{"formula": "monoclinic GaAl2Te3", "sg": "C2/m", "xc": "rev-vdW-DF2", "mean atomic volume [Å³ per atom]": 31}
{"formula": "orthorhombic YAl2BP4", "sg": "Imm2", "xc": "DFT (PBEsol)", "mean atomic volume [Å³ per atom]": 20}
{"formula": "tetragonal RuNi8", "sg": "I4/mmm", "xc": "r2SCAN meta-GGA", "remark": "doubtful", "reflectance (589 nm) [%]": 69.62, "589 nm refractive index": 2.717, "extinction coefficient at 589 nm": 4.686, "193 nm refractive index": 1.434, "extinction coefficient at 193 nm": 1.833}
{"formula": "tetragonal Fe6Cu3PdMn2", "sg": "P4/mmm", "xc": "PBEsol+DMFT", "largest long-lived d-shell local moment in the paramagnetic state [μ_B]": 2.360, "maximum equal-time d-shell moment [μ_B]": 2.653}
{"formula": "orthorhombic Ni5B2", "sg": "Cmmm", "case": "ferromagnetic", "xc": "r2SCAN meta-GGA", "E_form [eV atom⁻¹]": -0.1}
{"formula": "LaNiAl", "sg": "C2/m", "xc": "r2SCAN meta-GGA", "mean atomic volume [Å³ per atom]": 21}
{"formula": "trigonal Pt4TiSSe9", "sg": "P3m1", "xc": "r2SCAN+rVV10", "remark": "without LO-TO splitting", "highest Γ-point phonon frequency [cm⁻¹]": 314}
{"formula": "rhombohedral Co3AuSn6", "sg": "R-3m", "xc": "HSE06 hybrid DFT", "D(E) averaged from about 0.2 eV below to about 0.2 eV above E_F [states/eV per atom]": 0.352}